Computed values

amorphous phase of Si3N4, reaction Si-N + HF → Si-F + H-N of one molecule with one Si-N bond, at one 1.66 Å bond picked for a low transition state, with the attacked Si bonded to 4 N, and the leaving N to 3 Si at angles of 113° and 121° to the bond; r2SCAN on r2SCAN+rVV10 geometries (remark: barely checked against measurements; a learned potential made the glass; probably about 0.2 eV too low, to judge by coupled cluster on molecules; the attacked bond doesn't fully break); transition-state energy relative to the gas-phase molecule and pristine glass: -0.13 eV; activation energy relative to the molecule's lowest-energy state next to the bond: 0.30 eV
single Li adatom on free-standing pristine graphene, where it lands; r2SCAN+rVV10 (remark: the spin state depends on the k-mesh); Hirshfeld spin population of Li, N↑ − N↓: 0.00 μ_B; spin moment of the whole cell (N↑ − N↓): 0 μ_B
non-crystalline HfO2 with an areal fluorine density of 6.7 atoms nm⁻², reaction MoF6 → MoF5* + F* (with one of the surface's O pulled off it and onto the Mo in the product's settled form), 1.19 nm² cell, gas at 10 Pa; transition-state theory on optB88-vdW//r2SCAN+rVV10 (remark: r2SCAN+rVV10 missed its lab check on sticking probabilities; includes a rearrangement of the surface; one patch of a glass that a learned potential made; the slab has a lower form); Arrhenius activation energy referenced to the adsorbed state at 250 °C: 0.04 eV; log10[k(250 °C)/s⁻¹] for the adsorbed precursor state reacting: 12.8; log10 of the forward rate per site in s⁻¹ at 250 °C, ignoring the reverse reaction: 4.2
hydrogenated amorphous silicon carbonitride (SiCN:H) with 39% H (modelled as Si36N22C28H54), reaction Si-CH3 + H2O → Si-OH + CH4 of one molecule with one Si-CH3 bond, at one 1.86 Å bond picked for a low transition state, with the attacked Si bonded to 3 N and 1 C, and the leaving C to 3 H and 1 Si at angles of 109°, 112° and 113° to the bond; transition-state theory on r2SCAN+rVV10 (remark: not checked against measurements; the glass is a bond-switching model; no tunnelling or back reaction); log10 of the attempt frequency in s⁻¹ at 25 °C, including the zero-point energy factor: 12.3; common logarithm of the rate constant in s⁻¹ at T = 400 °C, given a molecule neighboring the bond: -2.6; common logarithm of the rate per bond in s⁻¹ at sorption equilibrium with 1 bar of gas at 400 °C: -5.7; log10 of the attempt frequency in s⁻¹ at 400 °C, including the zero-point energy factor: 11.1; common logarithm of the rate constant in s⁻¹ at T = 900 °C, given a molecule neighboring the bond: 2.9; common logarithm of the rate per bond in s⁻¹ at sorption equilibrium with 1 bar of gas at 900 °C: -1.0
first intermediate in the aqueous cleavage of the Si-O bond of Si(OH)3-OSi(OH)3 (a cluster model of SiO2) by H2O2 (keeping its O-O bond), 3 further explicit waters, etchant at 1 mol/L, associative path; at this point: adduct; ωB97M-V/SMD//B3LYP-D4; Si-O Wiberg bond order (bond to the leaving group): 0.65; IAO atomic charge at the Si centre: 1.87 e; net atomic charge of the leaving O from IAO population analysis: -1.03 e
clean Ru(0001) vs. amorphous SiO2 with 4.1 OH/nm², initial uptake of RuO4 after the inhibitor acetylacetone (enol) (100 Pa; a layer with a one-molecule gap in each cell wherever it stays), precursor at 10 Pa; transition-state theory on optB88-vdW//r2SCAN+rVV10 (no better than guessing on published processes) (remark: r2SCAN+rVV10 missed its lab check on sticking probabilities; first steps on ideal surfaces, not a film's selectivity; one patch of a glass that a learned potential made; the limits are for a further step that takes 1 s or no time; the slab has a lower form; this approach missed its lab check on selectivity; uptake on Ru(0001) may be too high); lower limit of log10 of the uptake-rate ratio Ru(0001)/SiO2 at 150 °C: 10.1; lower limit of log10 of the uptake-rate ratio Ru(0001)/SiO2 at 250 °C: 9.0; lower limit of log10 of the uptake-rate ratio Ru(0001)/SiO2 at 350 °C: 8.2; upper bound for the uptake rate on Ru(0001) relative to that on SiO2, as log10, at 150 °C: 22.2; upper bound for the uptake rate on Ru(0001) relative to that on SiO2, as log10, at 250 °C: 21.1; upper bound for the uptake rate on Ru(0001) relative to that on SiO2, as log10, at 350 °C: 20.3
initially bare Al(110), after adsorbing 2.2 H per nm², reaction H(g) → H(surface), 0.90 nm² cell; rev-vdW-DF2//r2SCAN+rVV10 (remark: r2SCAN+rVV10 missed its lab check); mean energy of reaction for building up this coverage from zero: -2.36 eV
gas-phase dissociative ionization e⁻ + AlMe3(OMe2) → AlMe3 + Me2O⁺ + 2 e⁻; B2GP-PLYP-D3(BJ)//ωB97X-D3(BJ) (remark: not checked against measurements); reaction threshold energy from thermochemistry at 0 K: 10.67 eV